Simulation summary

According to r2SCAN, volume diffusion of W in fcc Rh (remark: this method missed its lab check) has an energy of the substitutional W above the most stable state of W there of 0.00 eV and an energy of the pair of substitutional W and a vacancy on Rh sites above the most stable state of W there of 1.73 eV.
According to PBEsol, W diffusion along the (101̄2)[12̄10] symmetric tilt grain boundary in hcp Ru (remark: the same calculation in r2SCAN missed its lab check) has an energy of the substitutional W above the most stable state of W there of 0.00 eV and an energy of the pair of substitutional W and a vacancy on Ru sites above the most stable state of W there of 1.73 eV.
According to PBEsol, W diffusion along the coincidence interface of Ir(111) with Si-terminated 3C-SiC(111) (matched at 4:3 surface cells, rotated by 30°, SiC strained by 1.9% and 1.9%) (remark: the same calculation in r2SCAN missed its lab check; an idealized interface) has an energy of the substitutional W above the most stable state of W there of 0.00 eV and an energy of the pair of substitutional W and a vacancy on Ir sites above the most stable state of W there of 1.45 eV.